Calculations on Mg on C's site in 4H-SiC (P63mc) (4H polytype, quasi-cubic (k) C site, charge +4, Mg relaxed off the site, like an interstitial beside a vacancy, no free-carrier scattering, 1e20 defects/cm³, averaged over directions) with HSE06 (partly with r²SCAN force constants) + T-matrix and Boltzmann transport (remark: the same calculation in r2SCAN missed its lab check on dopants that give free carriers; the defect's scattering is probably a little low; from a small supercell, whose images affect the defect strongly; rough, as an atom is too loosely held to be harmonic) yield a k_L (T = 200 K) of 188 W/m-K, a k_L (T = 400 K) of 110 W/m-K and a k_L (T = 600 K) of 81.9 W/m-K.